Calculated properties

crystal	space group	functional	remark	mixing energy relative to Mg2Si and Ca2Si in the Fm-3m structure [meV atom⁻¹]
Ca5Mg3Si4	P-43m	r2SCANh	doubtful: it includes the strain energy of another functional's geometry	6.618